Computed values

| Formula | Method | Remark | Substitution energy (Sb taken from gaseous SbH3 minus 3/2 H2, Al returned to solid Al) [eV] |
|---|---|---|---|
| Sb-substituted NiAl(100) (Al-terminated, one Al → Sb, site depth 2.9 Å) | RPBE on rescaled rev-vdW-DF2 geometries | the same calculation in rev-vdW-DF2 missed its lab check on pure metals; the clean slab may be magnetic | 1.10 |